Within r2SCAN+rVV10, Na₂LiLuBi₂ (P-4m2, #115) is found to have an E_f of -0.6 eV per atom.
Within r²SCAN, TiNbS₂ (Pmm2, #25) (spin polarisation off) is found to have an E_f of -1.4 eV per atom.
Within r2SCAN+U, Fe3VO6 (P-1) is found to have an E_f of -1.9 eV per atom.
Experiment gives Gd2O3 (Ia-3) a formation enthalpy of -1819.6 kJ/mol, or -3.7718 eV/atom (298.15 K). Within HSE, A-Gd₂O₃ is found to have an E_f of -3.5 eV per atom.
PdO₂ (Pnnm, #58) was studied in GGA-PBE, where its E_f equals -0.3 eV per atom.
KRhP (P4/nmm, #129) was studied in r²SCAN, where its E_f equals -0.7 eV per atom.
MgCoNi5Ge (Immm) was studied in r²SCAN, where its E_f equals -0.1 eV per atom.
Within r²SCAN, FeRhPtGa (I-4m2) is found to have an E_f of -0.5 eV per atom.